Q: What does DFT-PBEsol give for InAlB2N4 in Pm?
A: The low-frequency dielectric constant is 14.

Task: estimate the DFT (r2SCAN) result for rhombohedral K2NaYI6 in R3, No. 146.
Answer: low-frequency dielectric constant 7

Q: What does DFT-PBEsol give for rhombohedral GaAl6As7 in R3m, No. 160 (remark: doubtful)?
A: The low-frequency dielectric constant is 12.

Task: estimate the DFT-PBEsol result for orthorhombic Zn2HfO4 in Pbam, No. 55.
Answer: low-frequency dielectric constant 26

Q: What does DFT-PBEsol give for cubic Ca6SnO8 in Fm-3m, No. 225?
A: The low-frequency dielectric constant is 12.

Q: What does DFT (r2SCAN) give for orthorhombic Na2LiTlI4 in Cmmm, No. 65 (-1% (010) biaxial strain)?
A: The low-frequency dielectric constant is 13.

Task: estimate the DFT (r2SCAN) result for cubic SrGeO3 (strontium germanate) in Pm-3m, No. 221 (10 GPa).
Answer: low-frequency dielectric constant 16
In experiments on SrGeO3 (perovskite, Pm-3m), the static permittivity is 100 (approximate, powder compact, capacitance at 100 kHz, decompressed high-pressure phase, far-IR reflectivity and capacitance).

Task: estimate the DFT-PBEsol result for monoclinic BeZn5SSe5 in Pm, No. 6.
Answer: low-frequency dielectric constant 10

Q: What does DFT (r2SCAN) give for rhombohedral Pb3SnO6 in R-3, No. 148?
A: The low-frequency dielectric constant is 58.

Task: estimate the DFT (r2SCAN) result for monoclinic BaIn2TeSe3 in C2, No. 5 (-2% (100) biaxial strain).
Answer: low-frequency dielectric constant 11

Q: What does DFT (r2SCAN) give for triclinic Sr2Si3GeO10 in P-1, No. 2?
A: The low-frequency dielectric constant is 12.

Q: What does DFT (r2SCAN) give for CaSnO3 in C2/m?
A: The low-frequency dielectric constant is 12.
Measurements on CaSnO3 (Pnma) find a static permittivity of 14 (ceramic).